Calculated properties

At the evGW0@r²SCAN level, a Sn-on-Al substitution in orthorhombic AlF5H2K2O (Cmcm) (1 of 4 replaced) shows a computed width of the largest electronic gap close to E_F of 4.605 eV and a computed energy gap between occupied and unoccupied states of 4.090 eV.

At the r²SCAN level, a Ta-on-Y substitution in 2H-CuO2Y (1 of 8 replaced) shows a computed width of the largest electronic gap close to E_F of 1.757 eV and a computed energy gap between occupied and unoccupied states of 0.000 eV. Experimentally, undoped CuO2Y (phase not stated) has an optical gap of 3.5 eV.

According to LC-ωPBE, triclinic CIn2O7Ta2 (P-1) (near configuration) has a computed width of the largest electronic gap close to E_F of 8.126 eV and a computed energy gap between occupied and unoccupied states of 8.126 eV.

At the r²SCAN level, monoclinic gallium niobate (C2/m) shows a computed width of the largest electronic gap close to E_F of 4.042 eV and a computed energy gap between occupied and unoccupied states of 4.042 eV.